First-principles data

Fr2NaAsI6 (Fm-3m) by DFT-r2SCAN => change of the mean refractive index with pressure 61.20 10⁻³ per GPa, largest stress-optic coefficient 78.35 per TPa, largest acousto-optic figure of merit for longitudinal sound 189.99 10⁻¹⁵ s³/kg, largest Brillouin figure n⁷p²/ρv 661.6 10⁻⁹ m² s/kg
Hf6PbSn (Pm-3) by DFT-r2SCAN => volume 21.9 Å³/atom
SrNF (C2/m) by rev-vdW-DF2 => net magnetic moment 0.00 μB/atom
Na4AgAu (P4/mcc) by DFT-r2SCAN => phonon-limited resistivity at 300 K 5.1 μΩ cm
AgHg3Te3I (Amm2) by DFT-r2SCAN => volume 35.7 Å³/atom
V2MoRh9 (R3m) by DFT-r2SCAN => formation energy -0.36 eV/atom
LaCd2Si2 (I4/mmm) by DFT-r2SCAN => volume 21.9 Å³/atom
LiBiSe2 (R-3m) by r2SCAN+rVV10 => net magnetic moment 0.00 μB/atom
RhBO3 (R-3c) by DFT-r2SCAN (remark: without LO-TO splitting) => highest zone-center phonon frequency 1299 cm-1
Ga2AsS2 (P-3m1) by DFT-HSE06 => theoretical band gap 1.76 eV
TcAlSi (I4mm) by DFT-r2SCAN => formation energy -0.67 eV/atom
TlAgTe (P4/nmm) by r2SCAN, of the electrons alone, at long wavelengths => refractive index 3.565, birefringence 0.522
RbZn4As3 (P4/mmm) by DFT-r2SCAN => formation energy -0.39 eV/atom
NaCuCO3 (P21/m) by DD-r2SCANH with spin-orbit coupling => theoretical band gap 4.31 eV
ScMg2Al (P4/mmm) by DFT-r2SCAN => formation energy -0.20 eV/atom
SrPtAl2 (Cmcm) by DFT-r2SCAN => formation energy -0.89 eV/atom